DFT results

Compound  Symmetry  System  Functional  Result
(0 1 0)-oriented VRh<sub>2</sub> surface  Pnma  8.1 Å film  PBEsol  work function 4.88 eV
TeS<sub>2</sub>  C2  Se substituting for S (Se<sub>S</sub>), 1 in 16  DSH  calculated widest gap near the Fermi level 1.913 eV; calculated gap between filled and empty levels 1.913 eV
Zr2Co2Sn  Cmmm  (110) surface, 3.7 Å film  PBEsol  surface energy 1.95 J/m²
(0 1 0)-oriented Cd<sub>2</sub>ZnSeTe<sub>2</sub> surface  Cm  4.4 Å film  MACE-MPA-0 (machine-learned potential)  surface energy 0.16 J/m²
Mg<sub>3</sub>Y<sub>4</sub>Ru<sub>2</sub>  P2/m  neutral Ru antisite on the Mg site (Ru<sub>Mg</sub>) (10-fold site), 36-atom cell  r2SCAN  mean outward shift of the defect site's first shell of neighbours -0.143 Å; largest shift of a host atom 0.305 Å
Sc3PdAl3Si2  P-62m  -  r2SCAN  formation energy -0.85 eV per atom
(1 0 0)-oriented SrPtAuSn<sub>2</sub> surface  P4/nmm  4.7 Å film  r2SCAN  work function 3.56 eV
Cd<sub>3</sub>Ga<sub>2</sub>HfO<sub>8</sub>  Cm  neutral O monovacancy (V<sub>O</sub>) (site 4 of 8), 28-atom cell  GW (G₀W₀@r2SCAN)  calculated widest gap near the Fermi level 2.770 eV; calculated gap between filled and empty levels 2.770 eV